DFT results

crystal & space group & method & result \\
\hline
Yb$_3$Si$_5$ & P$\bar{6}$2m & r²SCAN & number of electrons in occupied 5d states per Yb atom 2.1; centre of gravity of the occupied Yb 5d states with respect to the Fermi energy -3.51 eV; number of electrons in occupied 4f states per Yb atom 13.7; centre of gravity of the occupied Yb 4f states with respect to the Fermi energy -0.32 eV; number of electrons in occupied 3p states per Si atom 2.7; centre of gravity of the occupied Si 3p states with respect to the Fermi energy -3.17 eV \\
Hf$_3$Zr$_3$FeTe$_2$ & P$\bar{6}$2m & r²SCAN & number of electrons in occupied 5s states per Te atom 1.6; centre of gravity of the occupied Te 5s states with respect to the Fermi energy -13.34 eV; number of electrons in occupied 5p states per Te atom 4.2; centre of gravity of the occupied Te 5p states with respect to the Fermi energy -5.27 eV \\
Ba$_4$RhRe$_2$O$_{12}$ & R3m & r²SCAN & number of electrons in occupied 5p states per Ba atom 5.9; centre of gravity of the occupied Ba 5p states with respect to the Fermi energy -13.13 eV; number of electrons in occupied 4d states per Rh atom 7.2; centre of gravity of the occupied Rh 4d states with respect to the Fermi energy -3.91 eV; number of electrons in occupied 5d states per Re atom 3.9; centre of gravity of the occupied Re 5d states with respect to the Fermi energy -7.07 eV \\
Nb$_8$Ru & I4/mmm & r²SCAN & number of electrons in occupied 4d states per Nb atom 4.2; centre of gravity of the occupied Nb 4d states with respect to the Fermi energy -1.80 eV; number of electrons in occupied 4d states per Ru atom 7.2; centre of gravity of the occupied Ru 4d states with respect to the Fermi energy -2.74 eV \\